[transition-state theory on r2SCAN+rVV10] bare (0001) face of ruthenium, reaction Ru(cymene)(chd) → C16H21Ru* + H* (by C-H scission; Ru(cymene)(chd) = (1,3-cyclohexadiene)(p-cymene)ruthenium) at a full inhibitor layer of bis(dimethylamino)dimethylsilane (bound by SiMe2(NMe2)2 → SiC6H17N2* + ½ H2; 1.9 per nm²), less one molecule per cell,, A = 1.57 nm², P = 10 Pa (remark: not checked against measurements; a spectator ligand has slipped on or left its metal; from a constrained structure, not a true saddle; the top may be a constrained point on the way into the layer; with estimated vibrations): log kb (base 10, backward reaction, s⁻¹) at 250 °C = -0.2
[transition-state theory on rev-vdW-DF2//r2SCAN+rVV10] bare (110) face of tungsten, reaction MoCl5 → MoCl4* + Cl* at a full inhibitor layer of trimethoxy(phenyl)silane (bound by SiPh(OMe)3 → SiC9H13O3* + ½ H2; 1.3 per nm²), less one molecule per cell,, A = 1.48 nm², P = 10 Pa (remark: not checked against measurements; an unconfirmed saddle; other bonds change too; with estimated vibrations): log kb (base 10, backward reaction, s⁻¹) at 400 °C = 11.8
[transition-state theory on optB88-vdW//r2SCAN+rVV10] amorphous HfO2 with 6.7 OH/nm², reaction [C4H9O3P]H* + Hf(NEtMe)4 → [C4H9O3P]Hf(NEtMe)3* + HNEtMe (Hf(NEtMe)4 = tetrakis(ethylmethylamido)hafnium) at a full inhibitor layer of butylphosphonic acid (bound by BuPO3H2 + OH* → PC4H10O3* + H2O; 3.3 per nm²), less one molecule per cell,, A = 1.19 nm², P = 10 Pa (remark: not checked against measurements; an unconfirmed saddle; one patch of a glass that a learned potential made; other bonds change too; with estimated vibrations): log kb (base 10, backward reaction, s⁻¹) at 250 °C = 9.9
[transition-state theory on r2SCAN+rVV10] bare TiN(100), reaction TiCl4 → TiCl3* + Cl* at a full inhibitor layer of butanethiol (bound by BuSH → C4H9S* + ½ H2; 5.6 per nm²), 1.78 nm² cell, gas at 10 Pa (remark: not checked against measurements; from a constrained structure, not a true saddle; other bonds change too; the inhibitors move aside, over an unknown barrier; the reference layer relaxed to a lower form; the top may be a constrained point on the way into the layer; with estimated vibrations): log kb (base 10, backward reaction, s⁻¹) at 250 °C = -0.9
[transition-state theory on HSE06-D3(BJ)//r2SCAN+rVV10] hydroxylated m-ZrO2(-111) slab carrying 4.5 bridging OH per nm², reaction MoCl5 → MoCl4* + Cl* at a full inhibitor layer of bis(dimethylamino)dimethylsilane (bound by SiMe2(NMe2)2 + H* → SiC4H12N* + C2H7N; 2.3 per nm²), less one molecule per cell,, A = 1.33 nm², P = 10 Pa (remark: not checked against measurements; from a constrained structure, not a true saddle; in the adsorbed product the ligand only bridges to the surface; other bonds change too; with estimated vibrations): log kb (base 10, backward reaction, s⁻¹) at 400 °C = 7.9
[transition-state theory on rev-vdW-DF2//r2SCAN+rVV10] amorphous Si3N4 with 4.3 NH2 and 4.3 NH per nm², carrying the product of Mo(C6H6)2 → Mo(C6H6)* + C6H6, reaction Mo(C6H6)* + H2 → MoH(C6H6·H)*, A = 1.16 nm², P = 10 Pa (remark: not checked against measurements; a lower path may exist; its edge-sharing tetrahedra may be unusually reactive; its electronic state is in doubt; one patch of a glass that a learned potential made; the precursor's own reaction is doubtful; the slab has a lower form; with estimated vibrations): log kb (base 10, backward reaction, s⁻¹) at 250 °C = 10.2
[transition-state theory on rev-vdW-DF2//r2SCAN+rVV10] amorphous Al2O3 with 7.2 OH/nm², reaction O-H* + Ru(C6H6)(chd) → O-Ru(C6H6)(chd·H)* (Ru(C6H6)(chd) = (benzene)(1,3-cyclohexadiene)ruthenium), A = 1.11 nm², P = 10 Pa (remark: this method missed its lab check on sticking probabilities; a lower path may exist; one patch of a glass that a learned potential made; other bonds change too; the slab has a lower form): log kb (base 10, backward reaction, s⁻¹) at 250 °C = 5.9
[transition-state theory on optB88-vdW//r2SCAN+rVV10] bare (110) face of molybdenum, reaction Mo(NMe2)4 → C8H23MoN4* + H* (by C-H scission; Mo(NMe2)4 = tetrakis(dimethylamido)molybdenum), A = 1.12 nm², P = 10 Pa (remark: r2SCAN+rVV10 missed its lab check on sticking probabilities; other bonds change too; with estimated vibrations): log kb (base 10, backward reaction, s⁻¹) at 250 °C = -3.2, log10 of the reactive uptake coefficient at 250 °C = 0.0
[transition-state theory on r2SCAN+rVV10] bare (111) face of copper, reaction C5H7O2* + H2 → Hacac + H* at a full inhibitor layer of acetylacetone (enol) (bound by Hacac → C5H7O2* + ½ H2; 2.7 per nm²), A = 1.48 nm², P = 10 Pa (remark: this method missed its lab check on layers' densities and losses): log kb (base 10, backward reaction, s⁻¹) at 250 °C = 9.2, Arrhenius activation energy for desorption of the gaseous product at 250 °C = 0.51 eV, log10 of the frequency factor for desorption of the gaseous product in s⁻¹ at 250 °C = 17.0, log10 k_des (k_des in s⁻¹) for the gaseous product at 250 °C = 12.1, log10 of the reactive uptake coefficient at 250 °C = -7.2